First-principles data

## low-density non-crystalline InGaZnO₄ (mass density 5.53 g/cm³), H atom (neighbours Ga at 1.69 Å (which has 4 O), Zn at 1.77 Å (3 O); nearest O at 2.62 and 2.69 Å) at an O vacancy holding one H (charge +1; as H on metal; the missing O was bonded to 1 In, 1 Ga and 2 Zn; nearest metals Ga at 1.9 Å, Zn at 2.0 Å, In at 2.3 Å, Zn at 2.6 Å and Ga at 3.5 Å)
LAK on r2SCAN geometries results
remark: such values missed their lab check, which had only other elements; a learned potential made the glass
quadrupole coupling C_Q of ²H: 0.059 MHz
field-gradient asymmetry η: 0.52

## first intermediate in the aqueous cleavage of the Si-N bond of Si(OH)3-NHSi(OH)3 (a cluster model of silicon nitride) by water, 3 further explicit waters, in pure water, associative path; at this point: adduct
ωB97M-V/SMD//B3LYP-D4 results
Si-N Wiberg bond order (bond to the leaving group): 0.48
intrinsic atomic orbital charge on the central Si: 1.86 e
intrinsic atomic orbital charge on the leaving N: -0.96 e

## wurtzite-structure GaN with 33.3% of its cation sites occupied by La, fully relaxed Ga₃₂La₁₆N₄₈ supercell, one special quasi-random structure
r2SCAN+rVV10 results
mean Born effective charge of Ga (perpendicular to c): 2.72 e
mean Born effective charge of Ga (along c): 2.81 e
mean Born effective charge of La (perpendicular to c): 3.90 e
mean Born effective charge of La (along c): 4.02 e
mean Born effective charge of N (perpendicular to c): -3.12 e
mean Born effective charge of N (along c): -3.21 e

## lanthanum and tantalum co-doped tetragonal-phase ZrO₂ (P42/nmc), at 6.25% and 6.25% of cation sites, respectively, fully relaxed Zr₂₈La₂Ta₂O₆₄ supercell, one special quasi-random structure
HSE06 on r2SCAN+rVV10 geometries results
remark: not checked against measurements
calculated band gap (counting any defect levels): 5.46 eV

## alpha-Al₂O₃ [R3̄c], interstitial Pd
DD-RSH-CAM results
remark: a lower state may be missing; the guest may have taken a host atom's site; less sure for a partly filled d or f shell; the host's gap may be too wide; this method missed its lab check
transition level above valence band (+4/+3): 2.38 eV
transition level below conduction band (+4/+3): 7.60 eV
transition level above valence band (+3/+2): 3.58 eV
transition level below conduction band (+3/+2): 6.40 eV

## Ti(CH3C(CH3)O) adsorbed on Si-terminated C54-TiSi2(111)
r2SCAN+rVV10//rev-vdW-DF2 results
remark: the same calculation in rev-vdW-DF2 missed its lab check
formation energy (against Ti(s), CH4(g), H2O(g) and H2(g)): 0.83 eV

## gas-phase dissociative ionization e⁻ + Al(OMe) → Al + OCH3⁺ (rearranged) + 2 e⁻
ωB97M-V//ωB97X-D3(BJ) results
remark: not checked against measurements
thermochemical threshold energy at 0 K: 12.24 eV

## amorphous In-Ga-Zn oxide (In:Ga:Zn = 5:1:3), In atom (bonded to 5 O at 2.03 to 2.28 Å), defect-free, quenched sample 3
LAK on r2SCAN geometries results
remark: such values missed their lab check, which had only other elements; a learned potential made the glass
quadrupole coupling C_Q of ¹¹⁵In: 175 MHz